First-principles data

We ran r²SCAN on InGeTe2 (R-3m) (+1.5% biaxial strain in the (0001) plane) and found that its density of states N(E) averaged over approximately E_F ± 0.2 eV is 0.407 states/eV per atom, its Fermi velocity averaged over the Fermi surface is 7.582 10⁵ m/s, its orientationally averaged unscreened plasma frequency is 5.118 eV, its ab-plane unscreened plasma frequency is 4.999 eV, its free-carrier plasma energy in the c direction is 5.348 eV and its bulk resistivity × MFP, directional mean is 16.20 10⁻¹⁶ Ω m². When PbHgSSe (P3m1) is calculated with optB86b-vdW, the calculated electronic band gap is 0.7 eV.